the gas-phase dissociative ionization e⁻ + SbCl2(OtBu) → SbCl(OtBu)⁺ + Cl + 2 e⁻ was studied in PBE0-D3(BJ)//ωB97X-D3(BJ) (remark: not checked against measurements), where its 0 K thermochemical limit for the reaction equals 10.86 eV.